Simulation summary

electron attachment to an isolated Sr(OH)₂ molecule with dissociation into neutral Sr(OH) and the OH⁻ anion by ωB97M-V//ωB97X-D3(BJ) (remark: not checked against measurements) => thermochemical threshold energy at 0 K 2.81 eV
gas-phase reaction Ti(OiPr)4 → TiH(OiPr)3 + Me2CO by PBE0-D3(BJ) (remark: not checked against measurements; the saddle lies below the separated products) => activation enthalpy at 298 K (one step) 196.0 kJ/mol, activation entropy at 298 K and 1 bar (one step) 3 J/(mol K)
otherwise hydrogen-saturated 2×1 silicon (001) surface, band of the Ge-H stretch of GeH bonded to Ge and Si (one mode per cell) at the reacting site after the step GeH3* → GeH* + H2(g) (at the two atoms of one dimer (Ge-GeH3 and Ge-H)), 2.4 nm² cell by PBEsol (remark: not checked against measurements; the product may have lower forms; rough, from few k-points) => infrared intensity (per cell, summed over both in-plane directions) 930 km/mol
a-InGaZnO₄ cooled at a rate of 270 × 10¹² K/s, O atom (bonded to 3 In and 1 Ga; 3.85 Å from the defect) at an O vacancy holding one H (charge -1; as H on metal; the missing O was bonded to 1 In, 1 Ga and 2 Zn; nearest metals Zn at 1.8 Å, In at 2.0 Å, Ga at 2.2 Å, Zn at 2.3 Å and In at 3.4 Å) by LAK on r²SCAN geometries (remark: such values missed their lab check; a learned potential made the glass; it may ionize in a larger cell; metals trap two of the electrons, and in HSE06 such forms are almost never as stable as charge +1; includes a lasting rearrangement of the glass; the sign means little, as η is near 1) => quadrupole coupling C_Q of ¹⁷O 2.68 MHz
clean Si0.5Ge0.5(001)-2×1, reaction SiH3CH3(g) → SiH2CH3* + H* (dissociative adsorption) at the two atoms of one dimer (bare Si and bare Si), 2.46 nm² cell by RPBE//r²SCAN+rVV10 (remark: not checked against measurements; one random arrangement of the alloy) => adsorption energy before reaction (negative if bound) 0.03 eV, reaction energy (from the separated reactants to the product) -1.55 eV
uncharged 180° domain wall in a CuInP2S6-type monolayer of CuInP2S6, at +4% biaxial strain, started between two rows of mobile ions, two walls per 4 cells by r²SCAN+rVV10 (remark: not checked against measurements; the wall may be at a saddle, and functionals differ widely) => wall energy (negative if stripes are preferred) -21.54 meV/Å, wall width (from the steepest gradient between rows) 5.5 Å, peak polar displacement between the walls as a share of the uniform layer's 1.03
a-SiCN:H with 39 at.% H (modeled as Si₃₆N₂₂C₂₈H₅₄), reaction Si-H + HCl → Si-Cl + H2 of one molecule with one Si-H bond, at one 1.49 Å bond picked as typical, with the attacked Si bonded to 2 H and 2 C, and the leaving H to 1 Si by PBE0-D3(BJ) on r²SCAN+rVV10 geometries (remark: the same calculation in r2SCAN+rVV10 missed its lab check on reaction energies; the glass is a bond-switching model) => reaction energy (from the free gas and the empty glass, with the by-product removed to the gas, negative if favourable) -0.92 eV
monoclinic hafnium oxide (P2₁/c, monoclinic), oxygen-site arsenic (As_O), on the 4e site with 3 Hf + 1 O neighbours at a mean 2.19 Å by G0W0 from r²SCAN + r²SCAN relaxation energies (remark: the host's gap may be too narrow; not converged with the cell's size; not checked against measurements) => transition level above valence band (+1/-1) 3.70 eV
WOI₂ on the (110) surface of tungsten by detailed balance with unit sticking on optB88-vdW//rev-vdW-DF2 (remark: the same calculation in rev-vdW-DF2 missed its lab check on binding energies; some starts fell apart, so it may be short-lived) => log10 of the desorption rate constant in s⁻¹ (200 °C) -44.2, log10 of the desorption rate constant in s⁻¹ (300 °C) -33.2, log10 of the desorption rate constant in s⁻¹ (400 °C) -25.5
Ti-doped tetragonal Hf₀.₅Zr₀.₅O₂ (P42/nmc) with 6.25% of the cation sites substituted, clamped to the polar phase's (111) plane at -1% biaxial strain, in its own lowest orientation, one quasi-random Hf15Zr15Ti2O64 cell by PBEsol (remark: the same calculation in r2SCAN+rVV10 missed its lab check; the tetragonal cell is distorted, and is tetragonal only on average) => energy relative to the polar Pca21 film 26.9 meV per formula unit
perovskite cell of 8 SrTiO₃ units with 4 of its strontium atoms replaced by calcium, one quasi-random cell, (110) film at +2% biaxial strain, space group P1, pseudocubic axes a ≤ b, single domain at 0 K and fixed strain by LDA (remark: the same calculation in r2SCAN+rVV10 missed its lab check; the perovskite cell's tilts and polarity may come from its cation order; for one orientation of the dopants; the field probably drives it into or near another form; the cell is polar, so this may be a frozen ferroelectric's response; omits the quantum motion that keeps real SrTiO3 non-polar) => permittivity between fields of ±1 MV/cm (normal to the film) 137, polarization induced by 1 MV/cm (normal to the film, in the stiffer sense) 7.47 μC/cm², energy density stored at 1 MV/cm (normal to the film, in the stiffer sense) 3.60 J/cm³
Y_W substitutional defect in amorphous WN, mean over sites by r²SCAN (remark: not checked against measurements; a learned potential made the glass) => substitution energy (against bulk Y and bulk W) -2.23 eV